First-principles data

Calculations on a tin-site vacancy in rutile SnO2 (charge -3, spin 1/2, about C1 symmetry, nucleus: Sn with 6 O at 2.04 to 2.08 Å, 3.97 Å from the atom with the most spin) with PBEsol on HSE06 geometries (remark: the isotropic part lacks core polarization) yield an isotropic component of the tin-119 hyperfine tensor of 38.4 MHz and an axial component b of the tin-119 hyperfine tensor (A∥ = A_iso + 2b) of -0.46 MHz.